isolated neutral Sc–Hf atom pair, pair energy minus the sum of the isolated-atom energies, lowest state found by scalar-relativistic ωB97M-V (remark: not checked against measurements; lacks spin-orbit coupling, which matters here) -> pair potential V(r) at r = 1.6 Å 8.740 eV, pair potential V(r) at r = 1.8 Å 2.657 eV, pair potential V(r) at r = 2 Å 0.419 eV, pair potential V(r) at r = 2.2 Å -0.274 eV
an isolated pair of neutral H and Sc atoms, lowest electronic state found, relative to the separate atoms by scalar-relativistic MP2 (remark: not checked against measurements) -> pair potential V(r) at r = 0.05 Å 4310.3 eV, pair potential V(r) at r = 0.07 Å 2755.4 eV, pair potential V(r) at r = 0.1 Å 1647.3 eV, pair potential V(r) at r = 0.125 Å 1168.2 eV, pair potential V(r) at r = 0.15 Å 873.0 eV, pair potential V(r) at r = 0.2 Å 540.9 eV
an isolated pair of neutral In and Lu atoms, lowest electronic state found, relative to the separate atoms by scalar-relativistic CCSD(T) (remark: not checked against measurements) -> pair potential V(r) at r = 1 Å 257.2 eV, pair potential V(r) at r = 1.1 Å 166.8 eV, pair potential V(r) at r = 1.2 Å 110.4 eV, pair potential V(r) at r = 1.3 Å 74.06 eV, pair potential V(r) at r = 1.4 Å 50.08 eV, pair potential V(r) at r = 1.5 Å 34.01 eV
isolated neutral Ca–Sr atom pair, pair energy minus the sum of the isolated-atom energies, lowest state found by scalar-relativistic r²SCAN (remark: not checked against measurements) -> pair potential V(r) at r = 0.6 Å 793.9 eV, pair potential V(r) at r = 0.7 Å 498.6 eV, pair potential V(r) at r = 0.8 Å 322.9 eV, pair potential V(r) at r = 0.9 Å 211.5 eV, pair potential V(r) at r = 1 Å 140.7 eV, pair potential V(r) at r = 1.1 Å 96.62 eV
isolated neutral C–Sn atom pair, pair energy minus the sum of the isolated-atom energies, lowest state found by scalar-relativistic r²SCAN (remark: not checked against measurements) -> pair potential V(r) at r = 0.15 Å 9861.8 eV, pair potential V(r) at r = 0.2 Å 5775.9 eV, pair potential V(r) at r = 0.25 Å 3607.6 eV, pair potential V(r) at r = 0.3 Å 2365.0 eV, pair potential V(r) at r = 0.35 Å 1627.3 eV, pair potential V(r) at r = 0.4 Å 1168.4 eV
isolated neutral Mo–Tl atom pair, pair energy minus the sum of the isolated-atom energies, lowest state found by scalar-relativistic PBE0 (remark: not checked against measurements) -> pair potential V(r) at r = 0.4 Å 7767.1 eV, pair potential V(r) at r = 0.45 Å 5420.1 eV, pair potential V(r) at r = 0.5 Å 3876.7 eV, pair potential V(r) at r = 0.6 Å 2136.3 eV, pair potential V(r) at r = 0.7 Å 1247.0 eV, pair potential V(r) at r = 0.8 Å 741.2 eV
isolated neutral Ga–As atom pair, pair energy minus the sum of the isolated-atom energies, lowest state found by scalar-relativistic r²SCAN (remark: not checked against measurements) -> pair potential V(r) at r = 0.25 Å 10396.5 eV, pair potential V(r) at r = 0.3 Å 6847.2 eV, pair potential V(r) at r = 0.35 Å 4512.8 eV, pair potential V(r) at r = 0.4 Å 3100.3 eV, pair potential V(r) at r = 0.45 Å 2221.2 eV, pair potential V(r) at r = 0.5 Å 1621.0 eV
an isolated pair of neutral Ni and Sn atoms, lowest electronic state found, relative to the separate atoms by scalar-relativistic PBE0 (remark: not checked against measurements) -> pair potential V(r) at r = 1.3 Å 38.34 eV, pair potential V(r) at r = 1.4 Å 23.89 eV, pair potential V(r) at r = 1.5 Å 14.55 eV, pair potential V(r) at r = 1.6 Å 8.286 eV, pair potential V(r) at r = 1.8 Å 1.728 eV, pair potential V(r) at r = 2 Å -0.847 eV
isolated neutral Cu–Ru atom pair, pair energy minus the sum of the isolated-atom energies, lowest state found by scalar-relativistic CCSD(T) (remark: not checked against measurements) -> pair potential V(r) at r = 0.3 Å 8121.1 eV, pair potential V(r) at r = 0.35 Å 5459.0 eV, pair potential V(r) at r = 0.4 Å 3777.9 eV, pair potential V(r) at r = 0.45 Å 2701.3 eV, pair potential V(r) at r = 0.5 Å 1986.8 eV, pair potential V(r) at r = 0.6 Å 1043.8 eV
isolated neutral B–Te atom pair, pair energy minus the sum of the isolated-atom energies, lowest state found by scalar-relativistic r²SCAN (remark: not checked against measurements) -> pair potential V(r) at r = 1.6 Å -1.454 eV, pair potential V(r) at r = 1.8 Å -3.842 eV
isolated neutral Mo–Ir atom pair, pair energy minus the sum of the isolated-atom energies, lowest state found by scalar-relativistic PBE0 (remark: not checked against measurements) -> pair potential V(r) at r = 0.8 Å 662.9 eV, pair potential V(r) at r = 0.9 Å 391.6 eV, pair potential V(r) at r = 1 Å 233.9 eV
isolated neutral Cl–Zr atom pair, pair energy minus the sum of the isolated-atom energies, lowest state found by scalar-relativistic ωB97M-V (remark: not checked against measurements) -> pair potential V(r) at r = 1.2 Å 52.60 eV, pair potential V(r) at r = 1.3 Å 33.98 eV, pair potential V(r) at r = 1.4 Å 21.02 eV, pair potential V(r) at r = 1.5 Å 12.22 eV, pair potential V(r) at r = 1.6 Å 6.171 eV, pair potential V(r) at r = 1.8 Å -0.762 eV
isolated neutral Ne–Pb atom pair, pair energy minus the sum of the isolated-atom energies, lowest state found by scalar-relativistic ωB97M-V (remark: not checked against measurements; lacks spin-orbit coupling, which matters here) -> pair potential V(r) at r = 0.9 Å 168.7 eV, pair potential V(r) at r = 1 Å 109.4 eV, pair potential V(r) at r = 1.1 Å 69.99 eV, pair potential V(r) at r = 1.2 Å 44.81 eV, pair potential V(r) at r = 1.3 Å 28.84 eV, pair potential V(r) at r = 1.4 Å 18.70 eV
isolated neutral Cl–Cs atom pair, pair energy minus the sum of the isolated-atom energies, lowest state found by scalar-relativistic LDA (remark: not checked against measurements) -> pair potential V(r) at r = 1.2 Å 82.61 eV, pair potential V(r) at r = 1.3 Å 55.83 eV, pair potential V(r) at r = 1.4 Å 37.49 eV, pair potential V(r) at r = 1.5 Å 25.25 eV, pair potential V(r) at r = 1.6 Å 16.85 eV, pair potential V(r) at r = 1.8 Å 6.329 eV
isolated neutral Y–Hf atom pair, pair energy minus the sum of the isolated-atom energies, lowest state found by scalar-relativistic Hartree-Fock (remark: not checked against measurements) -> pair potential V(r) at r = 0.35 Å 9491.6 eV, pair potential V(r) at r = 0.4 Å 6506.4 eV, pair potential V(r) at r = 0.45 Å 4587.8 eV, pair potential V(r) at r = 0.5 Å 3266.1 eV, pair potential V(r) at r = 0.6 Å 1702.7 eV, pair potential V(r) at r = 0.7 Å 963.6 eV
an isolated pair of neutral Si and Mn atoms, lowest electronic state found, relative to the separate atoms by scalar-relativistic MP2 (remark: not checked against measurements) -> pair potential V(r) at r = 1 Å 59.13 eV, pair potential V(r) at r = 1.4 Å 9.386 eV, pair potential V(r) at r = 1.5 Å 5.543 eV, pair potential V(r) at r = 1.6 Å 3.009 eV, pair potential V(r) at r = 1.8 Å 1.428 eV, pair potential V(r) at r = 2 Å -0.270 eV
isolated neutral Sb–Pt atom pair, pair energy minus the sum of the isolated-atom energies, lowest state found by scalar-relativistic LDA (remark: not checked against measurements; lacks spin-orbit coupling, which matters here) -> pair potential V(r) at r = 1.2 Å 129.2 eV, pair potential V(r) at r = 1.3 Å 81.64 eV, pair potential V(r) at r = 1.4 Å 50.61 eV, pair potential V(r) at r = 1.5 Å 30.08 eV, pair potential V(r) at r = 1.6 Å 16.78 eV, pair potential V(r) at r = 1.8 Å 2.682 eV
isolated neutral Rh–Cd atom pair, pair energy minus the sum of the isolated-atom energies, lowest state found by scalar-relativistic CCSD(T) (remark: not checked against measurements) -> pair potential V(r) at r = 1.5 Å 27.71 eV, pair potential V(r) at r = 1.6 Å 17.77 eV, pair potential V(r) at r = 1.8 Å 6.893 eV, pair potential V(r) at r = 2 Å 1.999 eV, pair potential V(r) at r = 2.2 Å 0.033 eV, pair potential V(r) at r = 2.4 Å -0.572 eV
an isolated pair of neutral N and O atoms, lowest electronic state found, relative to the separate atoms by scalar-relativistic ωB97M-V (remark: not checked against measurements) -> pair potential V(r) at r = 0.05 Å 11574.9 eV, pair potential V(r) at r = 0.07 Å 7408.8 eV, pair potential V(r) at r = 0.1 Å 4439.0 eV, pair potential V(r) at r = 0.125 Å 3123.2 eV, pair potential V(r) at r = 0.15 Å 2290.6 eV, pair potential V(r) at r = 0.2 Å 1345.8 eV
isolated neutral Ru–Tl atom pair, pair energy minus the sum of the isolated-atom energies, lowest state found by scalar-relativistic CCSD(T) (remark: not checked against measurements; lacks spin-orbit coupling, which matters here) -> pair potential V(r) at r = 1.1 Å 187.2 eV, pair potential V(r) at r = 1.2 Å 122.9 eV, pair potential V(r) at r = 1.3 Å 81.08 eV, pair potential V(r) at r = 1.4 Å 53.43 eV, pair potential V(r) at r = 1.8 Å 8.791 eV, pair potential V(r) at r = 2 Å 2.354 eV
isolated neutral B–F atom pair, pair energy minus the sum of the isolated-atom energies, lowest state found by scalar-relativistic MP2 (remark: not checked against measurements) -> pair potential V(r) at r = 0.6 Å 69.21 eV, pair potential V(r) at r = 0.7 Å 31.14 eV, pair potential V(r) at r = 0.8 Å 10.95 eV, pair potential V(r) at r = 0.9 Å 0.473 eV, pair potential V(r) at r = 1 Å -4.757 eV, pair potential V(r) at r = 1.1 Å -7.151 eV
isolated neutral Ga–Xe atom pair, pair energy minus the sum of the isolated-atom energies, lowest state found by scalar-relativistic PBE0 (remark: not checked against measurements) -> pair potential V(r) at r = 0.7 Å 801.2 eV, pair potential V(r) at r = 0.8 Å 487.9 eV, pair potential V(r) at r = 0.9 Å 299.9 eV, pair potential V(r) at r = 1 Å 189.5 eV, pair potential V(r) at r = 1.1 Å 124.0 eV, pair potential V(r) at r = 1.2 Å 83.66 eV
isolated neutral Mg–Ca atom pair, pair energy minus the sum of the isolated-atom energies, lowest state found by scalar-relativistic MP2 (remark: not checked against measurements; less sure, as one determinant describes the pair poorly) -> pair potential V(r) at r = 2.8 Å 1.110 eV, pair potential V(r) at r = 3 Å 0.752 eV
isolated neutral B–I atom pair, pair energy minus the sum of the isolated-atom energies, lowest state found by scalar-relativistic CCSD(T) (remark: not checked against measurements) -> pair potential V(r) at r = 0.2 Å 5132.9 eV, pair potential V(r) at r = 0.25 Å 3210.9 eV, pair potential V(r) at r = 0.3 Å 2117.6 eV, pair potential V(r) at r = 0.35 Å 1471.6 eV, pair potential V(r) at r = 0.4 Å 1067.7 eV, pair potential V(r) at r = 0.45 Å 796.4 eV
isolated neutral Ba–Pb atom pair, pair energy minus the sum of the isolated-atom energies, lowest state found by scalar-relativistic r²SCAN (remark: not checked against measurements; lacks spin-orbit coupling, which matters here) -> pair potential V(r) at r = 1.2 Å 169.5 eV, pair potential V(r) at r = 1.3 Å 115.6 eV, pair potential V(r) at r = 1.4 Å 80.04 eV, pair potential V(r) at r = 1.5 Å 55.83 eV, pair potential V(r) at r = 1.6 Å 38.98 eV, pair potential V(r) at r = 1.8 Å 18.68 eV
isolated neutral Mo–Ag atom pair, pair energy minus the sum of the isolated-atom energies, lowest state found by scalar-relativistic Hartree-Fock (remark: not checked against measurements) -> pair potential V(r) at r = 1.3 Å 59.07 eV, pair potential V(r) at r = 1.4 Å 40.81 eV, pair potential V(r) at r = 1.5 Å 28.21 eV, pair potential V(r) at r = 1.6 Å 19.63 eV, pair potential V(r) at r = 1.8 Å 9.691 eV, pair potential V(r) at r = 2 Å 4.505 eV
an isolated pair of neutral Kr and Pd atoms, lowest electronic state found, relative to the separate atoms by scalar-relativistic LDA (remark: not checked against measurements) -> pair potential V(r) at r = 0.3 Å 10005.9 eV, pair potential V(r) at r = 0.35 Å 6747.9 eV, pair potential V(r) at r = 0.4 Å 4786.7 eV, pair potential V(r) at r = 0.45 Å 3384.0 eV, pair potential V(r) at r = 0.5 Å 2419.1 eV, pair potential V(r) at r = 0.6 Å 1342.9 eV
isolated neutral He–In atom pair, pair energy minus the sum of the isolated-atom energies, lowest state found by scalar-relativistic Hartree-Fock (remark: not checked against measurements) -> pair potential V(r) at r = 0.07 Å 11401.4 eV, pair potential V(r) at r = 0.1 Å 6611.5 eV, pair potential V(r) at r = 0.125 Å 4561.9 eV, pair potential V(r) at r = 0.15 Å 3318.4 eV, pair potential V(r) at r = 0.2 Å 1970.9 eV, pair potential V(r) at r = 0.25 Å 1281.2 eV
isolated neutral O–Hf atom pair, pair energy minus the sum of the isolated-atom energies, lowest state found by scalar-relativistic PBE0 (remark: not checked against measurements) -> pair potential V(r) at r = 0.2 Å 9075.2 eV, pair potential V(r) at r = 0.25 Å 5534.8 eV, pair potential V(r) at r = 0.3 Å 3591.5 eV, pair potential V(r) at r = 0.35 Å 2399.0 eV, pair potential V(r) at r = 0.4 Å 1646.7 eV, pair potential V(r) at r = 0.45 Å 1163.7 eV
an isolated pair of neutral Rh and Re atoms, lowest electronic state found, relative to the separate atoms by scalar-relativistic PBE0 (remark: not checked against measurements; lacks spin-orbit coupling, which matters here) -> pair potential V(r) at r = 1.8 Å 0.869 eV, pair potential V(r) at r = 2 Å -1.683 eV, pair potential V(r) at r = 2.2 Å -2.236 eV
an isolated pair of neutral Co atoms, lowest electronic state found, relative to the separate atoms by scalar-relativistic LDA (remark: not checked against measurements) -> pair potential V(r) at r = 0.6 Å 584.3 eV, pair potential V(r) at r = 0.7 Å 318.5 eV, pair potential V(r) at r = 0.8 Å 181.6 eV, pair potential V(r) at r = 0.9 Å 104.7 eV, pair potential V(r) at r = 1 Å 60.01 eV, pair potential V(r) at r = 1.1 Å 33.16 eV
isolated neutral I–Ta atom pair, pair energy minus the sum of the isolated-atom energies, lowest state found by scalar-relativistic CCSD(T) (remark: not checked against measurements; lacks spin-orbit coupling, which matters here) -> pair potential V(r) at r = 1.8 Å 9.656 eV, pair potential V(r) at r = 2.2 Å -1.284 eV